Calculated properties

formula & symmetry & method & narrowing of HSE06's band gap by spin-orbit coupling [eV] \\
\hline
Bi$_2$Nb$_3$S$_6$ & No. 193 & HSE06 with spin-orbit coupling & 0.00 \\
Ba10CuB5N12 & Imma & HSE06 with spin-orbit coupling & 0.01 \\
Bi2O2Te & I4/mmm & HSE06 with spin-orbit coupling & 0.25 \\
LuHf$_2$Pt$_3$Sn$_2$Bi & No. 36 & HSE06 with spin-orbit coupling & 0.00 \\
Be$_{12}$GeSi$_8$B$_3$C$_9$N$_3$ & No. 157 & HSE06 with spin-orbit coupling & 0.02 \\
Be$_3$Hg$_2$Si$_5$As$_{10}$ & No. 82 & HSE06 with spin-orbit coupling & 0.14 \\
ordered Mg$_{0.25}$Zn$_{0.75}$Po & No. 215 & HSE06 with spin-orbit coupling & 0.80 \\
CsMgBi & No. 194 & HSE06 with spin-orbit coupling & 0.63 \\
Pd$_3$Bi$_2$S$_2$ & No. 199 & HSE06 with spin-orbit coupling & 0.00 \\